Task: estimate the r²SCAN result for Cu₇Ag (Fm3̄m) (lattice fixed to that of Pd₇Ag).
Answer: density of states within about 0.2 eV of the Fermi level 0.343 states/eV per atom, elastic constant C11 58.64 GPa and elastic constant C12 27.07 GPa

Q: What does GGA-PBEsol give for BaCu₂SnGe (I4mm)?
A: The density of states within about 0.2 eV of the Fermi level is 0.402 states/eV per atom.

Q: What does PBEsol+SOC give for CoCu₅ (P2/m)?
A: The density of states within about 0.2 eV of the Fermi level is 0.551 states/eV per atom, the largest spin moment on one atom is 1.308 μB and the largest orbital moment on one atom, in size is 0.085 μB.

Q: What does AM05 give for Hf₂Pt₃Si₄ (P3̄m1)?
A: The density of states within about 0.2 eV of the Fermi level is 0.377 states/eV per atom.

Q: What does SOGGA give for HfAlGe (Cmcm)?
A: The density of states within about 0.2 eV of the Fermi level is 0.430 states/eV per atom.

Task: estimate the vdW-DF2 result for HfCd (P4/nmm).
Answer: density of states within about 0.2 eV of the Fermi level 0.624 states/eV per atom, mean Fermi velocity 4.307 10⁵ m/s, shear modulus (Hill average) 22.25 GPa, Young's modulus (Hill average) 59.41 GPa, elastic constant C11 136.2 GPa and elastic constant C12 17.19 GPa

Task: estimate the HSE06 result for Ca₂Pt₂In (C2/c) ((100)-plane biaxial strain: +0.5%).
Answer: density of states within about 0.2 eV of the Fermi level 0.276 states/eV per atom, energy relative to the unstrained cell 0.397 meV/atom and mean in-plane stress, positive in tension 0.545 GPa

Q: What does HSE06 give for cubic perovskite LaTiO₃?
A: The density of states within about 0.2 eV of the Fermi level is 0.239 states/eV per atom.

Q: What does GGA-PBEsol give for Bi-I (+1.5% [11̄00]/[112̄0] shear strain) (remark: doubtful: the k-mesh, or the interpolation on it, may be too coarse)?
A: The density of states within about 0.2 eV of the Fermi level is 0.103 states/eV per atom.

Task: estimate the r²SCAN result for CoPdSi (P4/nmm).
Answer: density of states within about 0.2 eV of the Fermi level 0.474 states/eV per atom

Q: What does HSE06 give for ScPd8 (I4/mmm)?
A: The density of states within about 0.2 eV of the Fermi level is 0.675 states/eV per atom.

Task: estimate the r²SCAN+rVV10 result for ScTaCoSi₂ (C2/m).
Answer: density of states within about 0.2 eV of the Fermi level 0.602 states/eV per atom

When unstrained MnAl (τ, P4/mmm) is measured, the ordered moment is 1.94 μB (for Mn).
Q: What does LDA give for MnAl (P4/mmm) (-2.25% uniaxial deformation along [001], cell otherwise fixed)?
A: The density of states within about 0.2 eV of the Fermi level is 0.713 states/eV per atom, the mean Fermi velocity is 3.892 10⁵ m/s, the spin polarisation near the Fermi level is -35.19 %, the largest spin moment on one atom is 1.935 μB, the energy relative to the unstrained cell is 2.962 meV/atom and the uniaxial stress, positive in tension is -3.305 GPa.

Q: What does OFR2 give for Hf₂Si (I4/mcm) (under uniaxial strain of -3% in the [100] direction)?
A: The density of states within about 0.2 eV of the Fermi level is 0.407 states/eV per atom, the energy relative to the unstrained cell is 12.50 meV/atom and the uniaxial stress, positive in tension is -7.169 GPa.

Q: What does LDA give for NiAs-type VS (P6₃/mmc)?
A: The density of states within about 0.2 eV of the Fermi level is 0.701 states/eV per atom and the mean Fermi velocity is 3.824 10⁵ m/s.

Task: estimate the WC result for ZrMnZn₃Hg (R3m).
Answer: density of states within about 0.2 eV of the Fermi level 0.435 states/eV per atom, spin polarisation near the Fermi level -39.28 % and largest spin moment on one atom 2.448 μB

Task: estimate the SCAN result for TiMoCN (R3m).
Answer: density of states within about 0.2 eV of the Fermi level 0.364 states/eV per atom and mean Fermi velocity 5.490 10⁵ m/s

Q: What does GGA-PBEsol give for NbTa4Mo (C2/m)?
A: The density of states within about 0.2 eV of the Fermi level is 1.043 states/eV per atom, the shear modulus (Hill average) is 63.50 GPa, the Young's modulus (Hill average) is 173.2 GPa, the Poisson's ratio (Hill average) is 0.364, the longitudinal speed of sound in a polycrystal is 4.500 km/s and the transverse speed of sound in a polycrystal is 2.080 km/s.

Q: What does GGA-PBEsol give for Ta₃Ru₃Pd₂ (Pmmm) ((100)-plane biaxial strain: -2.25%)?
A: The density of states within about 0.2 eV of the Fermi level is 0.721 states/eV per atom, the energy relative to the unstrained cell is 19.90 meV/atom and the mean in-plane stress, positive in tension is -9.552 GPa.

Q: What does GGA-PBEsol give for BaAuGa₂ (Cmcm) (lattice fixed to that of BaCuGa₂)?
A: The density of states within about 0.2 eV of the Fermi level is 0.408 states/eV per atom, the shear modulus (Hill average) is 24.77 GPa, the Young's modulus (Hill average) is 66.99 GPa, the Poisson's ratio (Hill average) is 0.352, the longitudinal speed of sound in a polycrystal is 3.489 km/s and the transverse speed of sound in a polycrystal is 1.666 km/s.

Q: What does r²SCAN give for Hf₃B₂ (P4/mbm)?
A: The density of states within about 0.2 eV of the Fermi level is 0.906 states/eV per atom, the shear modulus (Hill average) is 98.93 GPa, the Young's modulus (Hill average) is 247.9 GPa, the elastic constant C11 is 290.8 GPa, the elastic constant C12 is 106.9 GPa and the elastic constant C13 is 113.5 GPa.

Q: What does rVV10 give for L12 Pt₃Ga (+6.75% [110]/[001] shear strain)?
A: The density of states within about 0.2 eV of the Fermi level is 0.637 states/eV per atom and the mean Fermi velocity is 3.513 10⁵ m/s.

Task: estimate the r²SCAN-L result for HfNb₂N (P4/nmm) (remark: doubtful: the average over energy may be far from the value at the Fermi level itself, and can even change the other way).
Answer: density of states within about 0.2 eV of the Fermi level 0.877 states/eV per atom

Q: What does r²SCAN give for Ti4CN3 (Cmmm) (+0.8% uniaxial strain along [010])?
A: The density of states within about 0.2 eV of the Fermi level is 0.364 states/eV per atom, the energy relative to the unstrained cell is 0.869 meV/atom and the uniaxial stress, positive in tension is 4.056 GPa.

Task: estimate the r²SCAN result for Co₄Ni (Immm) ((100) in-plane biaxial strain of +1.6%, no out-of-plane cell relaxation).
Answer: density of states within about 0.2 eV of the Fermi level 0.888 states/eV per atom, spin polarisation near the Fermi level -69.71 % and largest spin moment on one atom 1.950 μB

Task: estimate the GGA-PBEsol result for MnAu₂Sn (Fm3̄m).
Answer: density of states within about 0.2 eV of the Fermi level 0.314 states/eV per atom, mean Fermi velocity 7.837 10⁵ m/s, spin polarisation near the Fermi level -36.80 %, largest spin moment on one atom 3.898 μB, magnetocrystalline anisotropy (positive for an easy axis) 0.000 meV/atom and magnetocrystalline anisotropy per volume (positive for an easy axis) 0.000 MJ/m³

Q: What does r²SCAN give for Pt₂NiGe₃ (R3m)?
A: The density of states within about 0.2 eV of the Fermi level is 0.531 states/eV per atom.

Task: estimate the optPBE-vdW result for Ta₂V₄FeIr (Pm) (under uniaxial strain of +1% in the [010] direction).
Answer: density of states within about 0.2 eV of the Fermi level 0.722 states/eV per atom

Task: estimate the SCAN+rVV10 result for InSb (P6₃/mmc).
Answer: density of states within about 0.2 eV of the Fermi level 0.480 states/eV per atom and mean Fermi velocity 8.536 10⁵ m/s

Q: What does r²SCAN give for RbAg3Br6 (Cmmm) (on the lattice of RbAg3Cl6)?
A: The density of states within about 0.2 eV of the Fermi level is 0.308 states/eV per atom.

Task: estimate the SOGGA result for Mg₂ZrCu₄Ge (P4/mmm).
Answer: density of states within about 0.2 eV of the Fermi level 0.387 states/eV per atom

Q: What does rVV10 give for Ti₇Bi (I4/mmm) ((110)-plane biaxial strain: +3%) (remark: doubtful: the average over energy may be far from the value at the Fermi level itself, and can even change the other way)?
A: The density of states within about 0.2 eV of the Fermi level is 1.396 states/eV per atom.